DFT results

According to PBEsol + transition-state theory with r2SCAN vibrations, CaSi (calcium monosilicide) [Cmcm, No. 63] (stoichiometric crystal) (remark: the same calculation in r2SCAN missed its lab check on diffusion in compounds; a lower path may exist) has a local Arrhenius slope −kB ∂ln D/∂(1/T) at 300 °C for net-transport, non-tracer D of whole formula units along b of 2.78 eV, a log10 Db of whole formula units (Db in cm²/s, net transport along b, not tracer) at 100 °C of -37.9, a log10 Db of whole formula units (Db in cm²/s, net transport along b, not tracer) at 300 °C of -24.8 and a log10 Db of whole formula units (Db in cm²/s, net transport along b, not tracer) at 400 °C of -21.2.
According to RPBE-D3//r2SCAN+rVV10, TiCp(NMe2)3 adsorbed on α-cristobalite SiO2(101) with 4.9 single silanols per nm² (coverage 0.61 per nm², intact) (remark: the same calculation in r2SCAN+rVV10 missed its lab check) has an energy of adsorption, negative when adsorption is favorable of -0.91 eV.
According to r2SCAN+rVV10, H-covered Pt(111) at a coverage of 30.0 H atoms/nm², starting from the clean surface (0.80 nm² cell) (remark: a rebuilt layer, which a real surface needn't reach; r2SCAN+rVV10's magnetism here may be an artefact) has a number of back bonds broken in the simulation cell of 21.
According to PBE0-D3(BJ)//ωB97X-D3(BJ), gaseous Al(nPr)Cl2 (name: dichloro(propyl)aluminium) has an ionization energy without geometry relaxation of 10.11 eV and an adiabatic IE of 9.17 eV.
According to r2SCAN+rVV10, the reaction [C2H5O]* + Hf(NMe2)4 → NMe2* + [C2H5O]Hf(NMe2)3 (Hf(NMe2)4 = tetrakis(dimethylamido)hafnium) at a full inhibitor layer of ethanol (bound by EtOH → C2H5O* + ½ H2; 5.9 per nm²), less one molecule per cell, on bare Mo(110) (1.54 nm² cell) (remark: the reference layer relaxed to a lower form) has a q_Bader of the reacting Mo atom at the transition state of 0.40 e, a q_Bader of the reacting O atom at the transition state of -1.23 e, a q_Bader of the reacting Hf atom at the transition state of 2.47 e and a q_Bader of the reacting N atom at the transition state of -1.19 e.
At the rev-vdW-DF2 level, the band of the bend of NH bonded to three Ti (mixed with the skeletal bend at NH bonded to three Ti; the 3rd highest in wavenumber of 3 such; 17 modes per cell) on TiN(111), with a full layer of NH in the places of the next N (0.9 nm² cell) (remark: not checked against measurements; an idealized termination) shows a per-cell infrared absorption intensity for light polarized normal to the surface of 0.1 km/mol.
According to r2SCAN, a Ga atom (bonded to 4 O; 3.62 Å from the defect) at interstitial H (charge -1; as a hydroxyl; nearest metals Ga at 2.4 Å, In at 2.8 Å, In at 2.8 Å, Ga at 2.9 Å and Zn at 2.9 Å) in amorphous InGaZnO4 of low density (5.53 g/cm³) (remark: such values missed their lab check; a learned potential made the glass; it may ionize in a larger cell; metals trap two of the electrons, and in HSE06 such forms are almost never as stable as charge +1; includes a lasting rearrangement of the glass; the sign means little, as η is near 1) has a quadrupole interaction constant C_Q of the ⁷¹Ga nucleus of 14.9 MHz and a quadrupole asymmetry parameter η of 0.96.
At the ωB97M-V//ωB97X-D3(BJ) level, gaseous GeMe2(vinyl) (name: dimethyl(vinyl)germanium) shows a Ge 4p contribution to the hole orbital after ionisation without geometry relaxation of 60 %, a C 2p contribution to the hole orbital after ionisation without geometry relaxation of 19 %, a Ge 4s contribution to the hole orbital after ionisation without geometry relaxation of 10 %, a H 1s contribution to the hole orbital after ionisation without geometry relaxation of 6 % and a root-mean-square (RMS) radius of the orbital from which the electron is removed in vertical ionization of 1.9 angstrom.